DFT results

1. TaNbWMo (space group P4mm), (110) surface, 11.3 Å film: r²SCAN+SOC near-Fermi-level density of states (DOS, window half-width ≈ 0.2 eV) 0.768 states/eV per atom
2. (010) CaTi2N3 surface (space group Immm), 4.1 Å film: DFT (LDA) work function 2.45 eV
3. pyrochlore lutetium pyrogermanate (space group Fd-3m), Ga dopant on a Ge site (Ga_Ge), 1 in 8: PET-OMat-S (machine-learned potential) substitution energy E_sub 0.96 eV
4. (101) Cd2GeSe4 surface (space group I-42m), 21.0 Å film: DFT-PBEsol surface energy σ 0.28 J m⁻²
5. (100) MnCo3 surface (space group I4/mmm), 6.9 Å film: DFT (r2SCAN) (remark: doubtful: it includes the strain energy of another functional's geometry) surface energy σ 1.89 J m⁻²
6. (110) YPt2Ge surface (space group Pnma), 7.6 Å film: DFT (r2SCAN) near-Fermi-level density of states (DOS, window half-width ≈ 0.2 eV) 0.426 states/eV per atom
7. (10-10) Mg3Pd4Al2 surface (space group P-3m1), 11.3 Å film: rev-vdW-DF2 work function 4.01 eV
8. TiPdGe (space group P6_3mc): DFT-PBEsol near-Fermi-level density of states (DOS, window half-width ≈ 0.2 eV) 0.400 states/eV per atom, G_H 58.27 GPa, VRH Young's modulus 154.8 GPa, C11 271.7 GPa, C12 154.1 GPa, C13 100.7 GPa